Computed values

With DFT (PBE), we obtain for monoclinic InGa3N4 in Cm (-0.5% (100) biaxial strain) a lattice parameter along the a axis of 12.21 Å, a length of lattice vector b of 3.287 Å, a unit cell dimension c of 5.715 Å, a mass density of 6.208 g/cm^3, an average nearest-neighbor distance ⟨dNN⟩ of 1.986 Å and a distance from gallium to the closest atom in its first coordination shell of 1.936 Å.

Calculations on MnFeNi2 in Pmmm (-2% biaxial strain in the (100) plane) with DFT (PBE) yield a lattice parameter along the a axis of 2.672 Å, a length of lattice vector b of 3.363 Å, a unit cell dimension c of 5.151 Å, a mass density of 8.186 g/cm^3, an average nearest-neighbor distance ⟨dNN⟩ of 2.498 Å and a distance from manganese to the closest atom in its first coordination shell of 2.516 Å.

With DFT (PBEsol), we obtain for orthorhombic HfSnO4 in Cmmm (+0.5% (001) biaxial strain) a lattice parameter along the a axis of 6.819 Å, a length of lattice vector b of 6.869 Å, a unit cell dimension c of 3.189 Å, a mass density of 8.031 g/cm^3, an average nearest-neighbor distance ⟨dNN⟩ of 2.077 Å and a distance from hafnium to the closest atom in its first coordination shell of 2.079 Å.

With DFT (PBEsol), we obtain for trigonal Pb3Se2Te in P-3m1 (+0.75% (0001) biaxial strain) a lattice parameter along the a axis of 4.423 Å, a unit cell dimension c of 10.67 Å, a mass density of 8.330 g/cm^3, an average nearest-neighbor distance ⟨dNN⟩ of 3.090 Å, a distance from selenium to the closest atom in its first coordination shell of 3.066 Å and a d_max from Se to its first coordination shell of 3.071 Å.